Calculated properties

triclinic Cu2SnSiF12 (space group No. 2) by BEEF-vdW -> maximum atom-resolved spin moment 0.779 μB
triclinic Ca2CrP3 (space group No. 2), biaxially strained by -1% in the (001) plane by DFT-PBEsol -> density of states within about 0.4 eV of the Fermi energy 0.477 states/eV per atom, strain energy Es 1.009 meV per atom, mean in-plane normal stress in the tension-positive convention -0.816 GPa
rhombohedral In4Ga3P3As4 (space group No. 160) by DFT-r2SCAN -> average electron effective mass 0.04 mₑ
trigonal ScTiTaO6 (space group No. 163) by HSE06+BSE -> Eb^exc of the direct-exciton ground state 0.635 eV, EX (lowest bright state) 4.203 eV, 589 nm refractive index with excitonic contributions included 2.421